First-principles data

| Compound | Theory | Remark | ε∞ | Static relative permittivity |
|---|---|---|---|---|
| amorphous Y–Si–B–Al–O (13.2 at.% Y, 11.3 at.% Si, 7.5 at.% B, 5.7 at.% Al and 62.3 at.% O) | r2SCAN+rVV10 | a learned potential made the glass | 2.92 | 9.48 |
| amorphous Ta–Ti–La–O (15.9 at.% Ta, 9.5 at.% Ti, 6.3 at.% La and 68.3 at.% O) | r2SCAN+rVV10 | a learned potential made the glass | 4.63 | 25.2 |
| amorphous Si53Al47 oxynitride with 25% N | r2SCAN+rVV10 | a learned potential made the glass | 2.85 | 6.63 |
| amorphous Zr–Ta–O (16.4 at.% Zr, 14.5 at.% Ta and 69.1 at.% O) | r2SCAN+rVV10 | a learned potential made the glass | 4.56 | 25.4 |
| amorphous B53P26Si21 oxide | r2SCAN+rVV10 | a learned potential made the glass | 2.27 | 4.21 |
| amorphous Ti64Si36 oxide | r2SCAN+rVV10 | a learned potential made the glass | 3.92 | 13.7 |
| amorphous GeTeSe (atomic ratio Ge:Te:Se = 26:24:50) | r2SCAN+rVV10 | a learned potential made the glass | 8.20 | 11.6 |
| amorphous GeTeSe (atomic ratio Ge:Te:Se = 37:50:13) | r2SCAN+rVV10 | a learned potential made the glass | 15.3 | 26.7 |